First-principles data

## free-standing (011) slab of antipolar orthorhombic (Pbca) Hf0.5Zr0.5O2 with 8 cation layers, 10.0 x 5.2 x 5.1 Å reference cell for hkl, interleaved Hf and Zr planes, top and bottom surfaces each with 6 H2O adsorbed per 73 Å² cell
r2SCAN+rVV10 results
remark: not checked against measurements; some molecules are loosely bound and turn easily; sensitive to the arrangement of H
interlayer relaxation between cation layers 7 and 8 relative to the bulk (numbered from the surface with the higher vacuum level): -2.6 %

## adsorbate-free Cu (111) facet, N atom (bonded to 2 C and Sb) of intact adsorbed Sb(NMe2)3, surface coverage 1.14 nm⁻²
r2SCAN ΔSCF on r2SCAN+rVV10 geometries results
remark: not checked against measurements
core-level N 1s binding-energy shift (relative to N bonded to 2 C and Sb in gaseous Sb(NMe2)3, after adding the adsorbate-free surface's work function): -0.94 eV
initial-state part of the N 1s shift (relative to N bonded to 2 C and Sb in gaseous Sb(NMe2)3, after adding the adsorbate-free surface's work function): 0.94 eV
final-state (screening) part of the N 1s shift (relative to N bonded to 2 C and Sb in gaseous Sb(NMe2)3, after adding the adsorbate-free surface's work function): -1.88 eV

## Nb4N3 (space group I4/mmm, tetragonal), migration of the Re interstitial
r²SCAN results
Bader charge on Re in the most stable configuration: -0.49 e
m_Re, lowest-energy state: 0 μ_B
ground-state relaxation volume: 18.4 Å^3
d_min(Re-N) in the lowest-energy configuration: 2.30 Å
d_min(Re-Nb) in the lowest-energy configuration: 2.36 Å

## antiferrodistortive strontium titanium trioxide, Pt replacing Ti, N↑ − N↓ equivalent to 1 μB at q = +1 and 0 μB at q = 0
HSE results
remark: depends on the cell's size; may include a distortion of the host itself
generalised configuration coordinate offset ΔQ between the +1 and 0 charge states: 1.41 amu^½ Å
largest atom displacement on changing charge state, +1/0: 0.06 Å

## protolytic elimination of HF from Nb(CH3O)3F2 + CH3OH to form Nb(CH3O)4F in the gas phase
collision-limit rate theory on ωB97M-V//ωB97X-D3(BJ) results
remark: this method missed its lab check on rates; no saddle was found, and the real rate may be far lower; a second search found a slower path, over a saddle
decadic logarithm of an upper limit on the probability that a collision results in reaction at 100 °C in the high-pressure limit: -5.0
decadic logarithm of an upper limit on the probability that a collision results in reaction at 200 °C in the high-pressure limit: -4.2
decadic logarithm of an upper limit on the probability that a collision results in reaction at 300 °C in the high-pressure limit: -3.6
decadic logarithm of an upper limit on the probability that a collision results in reaction at 400 °C in the high-pressure limit: -3.3

## RuSi (ruthenium monosilicide) (space group Pm-3m, cubic), Ta diffusing by the vacancy mechanism, on the Si sublattice, in a pair with one Si vacancy
PBEsol on r2SCAN geometries results
remark: the same calculation in r2SCAN missed its lab check; may not be converged with the cell's size
activation energy for diffusion with a frozen-in vacancy concentration: 4.14 eV

## indium zinc oxide (amorphous, 1 In per 2 Zn), O atom (bonded to 1 In and 3 Zn; 2.74 Å from the defect) at interstitial H (charge -1; as H on metal; nearest metals Zn at 1.6 Å, Zn at 1.9 Å, In at 2.2 Å, Zn at 3.0 Å and In at 3.4 Å)
LAK on r2SCAN geometries results
remark: such values missed their lab check; a learned potential made the glass; usually not the lowest form at this charge
electric quadrupole coupling constant C_Q of the O-17 nucleus: 3.14 MHz

## [Sb(C2H4NO2)(OH)5]- in aqueous media, octahedral, singlet, ligand bound by 1 amine N; ligand, in any protonation state: glycinate
ωB97M-V/SMD//B3LYP-D4 with no outer waters results
highest occupied molecular orbital (HOMO) energy: -9.893 eV
lowest unoccupied molecular orbital (LUMO) energy (state may be diffuse): 0.374 eV
implicit-solvent free energy of solvation: -352.4 kJ/mol
dipole moment about the center of mass: 16.45 D